Calculated properties

transition-state theory on RPBE//r2SCAN+rVV10 gives the etch step (*Si)(*SiH)2SiF + HF(g) + HF(g) → (*SiH)2SiF2 + *SiH + HF(g) (HF breaking the Si-Si back bond, with a second HF as the proton's relay) on (110)-oriented silicon in which every top surface atom carries one H atom (in-plane cell area of 1.25 nm²) (remark: r2SCAN+rVV10 missed its lab check on barriers) a log10 k (k in s⁻¹, reaction from the adsorbed state, 25 °C) of -19.4 and a log10 k (k in s⁻¹, reaction from the adsorbed state, 250 °C) of -5.6.
transition-state theory on ωB97M-V//r2SCAN+rVV10 with a CCSD(T) cluster correction predicts that the reaction O-AlEt2* → O-AlHEt* + CH2=CH2 (β-hydride elimination; following O-H* + AlEt3 → O-AlEt2* + C2H6; the grafted Al is bonded to one O and one OH of the surface) on α-cristobalite SiO2(101) with single silanols (one OH per surface Si) at 4.9 per nm² (surface supercell of 1.63 nm²) (remark: not checked against measurements) has a log k (base 10, s⁻¹), 100 °C of -15.5, a log k (base 10, s⁻¹), 200 °C of -9.4, a log k (base 10, s⁻¹), 300 °C of -5.4 and a log k (base 10, s⁻¹), 400 °C of -2.6.